Computed values

According to r2SCAN on r2SCAN+rVV10 geometries, a surface O atom (bonded to H and Zr, and to Al of the adsorbate; 0.2 Å above the adsorbate-free surface's top heavy atom) beside intact adsorbed AlMe2Cl on hydroxylated monoclinic ZrO2(-111), with 4.5 bridging OH per nm² (coverage 0.75 per nm²) (remark: partly dissociated, with a bond stretched by over 18%; a bond of the surface opens) has a Bader atomic charge q(O) in the electronic ground state of -1.46 e and an O Bader charge (core-hole state, incl. hole charge) of -0.89 e.

According to r2SCAN on r2SCAN+rVV10 geometries, an O atom (in a molecule with no bond to the surface; bonded to H and C; accepting 2 H bonds from O, donating an H bond to O) of intact adsorbed tBuOH on α-cristobalite SiO2(101) with 4.9 single silanols per nm² (coverage 0.61 per nm²) has a Bader atomic charge q(O) in the electronic ground state of -1.24 e, an O Bader charge (core-hole state, incl. hole charge) of -0.76 e and a Bader electrons gained by the adsorbate upon core-hole creation (overestimates the charge transfer) of 0.13.

According to DFT (r2SCAN), (100) cleavage through a layer of interstitial O in Cu (space group Fm$\bar{3}$m) (3.92 O atoms/nm² (1 per 4 primitive surface cells), charge-neutral supercell, cleaved between atomic layers 1.79 Å apart, O on the relaxed cleavage surface) has a partial charge on oxygen from Bader analysis of -1.05 e, a closest O-Cu contact of 1.965 angstrom and an O height above the topmost host atom of 0.78 angstrom.

At the DFT (r2SCAN) level, the silicon–copper complex (Si$_{Hf}$–Cu$_{i}$) in m-HfO$_{2}$ (charge state +1) shows an atoms-in-molecules (AIM) charge of one oxygen atom 3.0 Å from the defect's center of -1.32 e, an atoms-in-molecules (AIM) charge of one oxygen atom 3.1 Å from the defect's center of -1.31 e, an atoms-in-molecules (AIM) charge of one hafnium atom 3.2 Å from the defect's center of 2.64 e, an average partial charge from Bader analysis of 2 hafnium atoms 3.4 Å away from the defect center of 2.67 e, an atoms-in-molecules (AIM) charge of one hafnium atom 3.6 Å from the defect's center of 2.65 e and an atoms-in-molecules (AIM) charge of one hafnium atom 3.9 Å from the defect's center of 2.65 e.